Simulation summary

PBEsol run on tetragonal NbP [I4₁md, No. 109], -3% [110] uniaxial strain finished: softest optical mode frequency at q = 0 (negative if unstable) = 187.1 cm⁻¹
r2SCAN run on ZrSiC2 [P3m1] finished: softest optical mode frequency at q = 0 (negative if unstable) = 33.26 cm⁻¹